Simulation summary

Crystal; Space group; Case; Method; Remark; Result
Sb2S3; C2/m; Sb_i; r2SCAN+rVV10 with HSE06 band edges; further charges may be stable; "E_ZPL (electron capture, initial charge +2) 1.18 eV; relaxation energy E_rel (electron capture, initial charge +2) 0.98 eV"
La(SO4)Cl; P21/c; (010) face, La termination above O, from the bulk band edges; HSE06; -; ionization potential 7.23 eV
ZnTe; -; Ni_Zn; r2SCAN+rVV10 with HSE06 band edges; -; "acceptor level (−/0) above Ev 1.12 eV; acceptor level (−/0) below Ec 1.20 eV; double acceptor level (2−/−) above Ev 2.12 eV; double acceptor level (2−/−) below Ec 0.19 eV"
MgTe; F-43m; Mg vacancy, in the growth that favours it most; r2SCAN+rVV10 with HSE06 band edges; -; defect formation energy E^f for a mid-gap Fermi level 1.31 eV
NiAs-type PtSb; -; (10-10) face, Sb termination above 2 Pt; r2SCAN; -; WF 4.61 eV
Ca2InN; Cmcm; V_In^{×}, μ_In at the In-rich limit; r2SCAN; -; unrelaxed defect formation energy 1.48 eV
ordered Mg0.5Cd0.25Zn0.25Se; I-42m; V_Se, in the growth environment that most promotes this defect; r2SCAN+rVV10 with HSE06 band edges; -; defect formation energy E^f for a mid-gap Fermi level 2.19 eV
CdGeN2; I-42d; Cd vacancy, in equilibrium with the phases into which the crystal would decompose; r2SCAN with HSE06 band edges; -; "formation energy at the VBM for charge state +4 2.65 eV; formation energy at the VBM for charge state +2 3.14 eV; formation energy at the VBM for charge state -1 5.31 eV; formation energy at the VBM for charge state -2 6.52 eV"
foordite (SnNb2O6); -; N_O, frac. coords [0.22, 0.06, 0.35], Wyckoff symbol 8f; HSE06; further charges may be stable; "acceptor level (−/0) above Ev 0.33 eV; acceptor level (−/0) below Ec 2.17 eV"
AgMoO2(PO4); P21/c; Nb_Mo, crystallographic site 4e, x/a = 0.38, y/b = 0.6, z/c = 0.13; r2SCAN with HSE06 band edges; further charges may be stable; "no. of unpaired e⁻ (charge 0) 1; no. of unpaired e⁻ (charge -1) 0.00"
SnTe0.25S0.75; Pnma; random mixed crystal; r2SCAN+rVV10; -; ΔHf -0.43 eV per atom
Rb2PtS2; Immm; (011) face, Rb termination above S; r2SCAN+rVV10; -; half the trace of the surface stress tensor (tensile positive) 0.5 N/m
AgInTeS; Cc; (11-1) face, Ag termination above S and, on the other side, Te termination above In, Te and In; r2SCAN+rVV10; -; "mean surface energy γ 0.45 J m⁻²; directionally averaged mean tensile surface stress f 0.2 N/m"
KNaLaNbO5; P4/nmm; K vacancy; r2SCAN with HSE06 band edges; further charges may be stable; "E_ZPL (electron capture, initial charge 0) 3.82 eV; relaxation energy E_rel (electron capture, initial charge 0) 1.67 eV; average phonon energy ⟨ħω⟩ for electron trapping at a defect of charge 0 49 meV; S (Huang–Rhys, lower bound) for e⁻ capture at q = 0 34.3; classical electron capture barrier ΔEb (initial charge 0) 0.69 eV; peak emission energy Eem for electron capture at charge 0 (if radiative) 2.14 eV"
YPd; Cmcm; (001) surface, ending in YPd over YPd; r2SCAN; -; half the trace of the surface stress tensor (tensile positive) 0.5 N/m
SrTi0.75Nb0.25O3; Pm-3m; random mixed crystal; r2SCAN; -; "mixing energy -17.5 meV per atom; alloy interaction parameter -0.466 eV per shared site; net spin magnetic moment per atom 0.00 μB per atom; crystal density 5.29 g/cm3; relative excess volume V^E/V_Vegard -0.1 %"